| crystal | space group | case | functional | remark | formation energy [eV per atom] | experimental value |
|---|---|---|---|---|---|---|
| Ga4SeS3 | C2/m | sheet, 1 layer | PET-OMat-S+D3(BJ) (machine-learned potential) | - | -0.62 | - |
| NaCaNi4In4 | P-1 | - | HSE06 | - | -0.13 | - |
| W2NiIr3Co2 | Pm | - | PBEsol | - | -0.22 | - |
| Li2HgSnS3Te | Cm | - | PBEsol | - | -0.66 | - |
| ZnHgGe2P3As | P1 | - | SevenNet-l3i5+D3(BJ) (machine-learned potential) | - | -0.05 | - |
| Mg6Pt8ZnCd | Cmmm | - | BLYP | doubtful: it includes the strain energy of another functional's geometry | -0.86 | - |
| bismuth triselenide (Bi2Se3) | R-3c | - | LDA | doubtful: it includes the strain energy of another functional's geometry | -0.27 | Bi2Se3 (R-3m): formation enthalpy -33.9 kcal/mol (298 K, free-energy function of solid estimated, Knudsen effusion) |
| ScTi3In3 | P63/m | - | r2SCAN+SOC | doubtful: it includes the strain energy of another functional's geometry | -0.26 | - |
| ZrV2Te6 | C2/m | - | r2SCAN+D3(BJ) | - | -0.62 | - |
| ZrMoO5 | C2/c | - | MS-PBEl | doubtful: it includes the strain energy of another functional's geometry | -2.50 | - |
| Mg2ZrO4 | C2/m | - | HSE06 | - | -3.07 | - |
| BaLaSi2 | Cmcm | - | HSE06 | - | -0.66 | - |
| K3ScTa2O9 | P-3m1 | - | LDA | doubtful: it includes the strain energy of another functional's geometry | -2.99 | - |
| Au4In | I4/m | - | PBEsol | - | -0.11 | - |
| La2PdCuGe2 | P-6m2 | - | r²SCAN | - | -0.88 | - |
| CsKZn2As2 | P-3m1 | - | r²SCAN | - | -0.59 | - |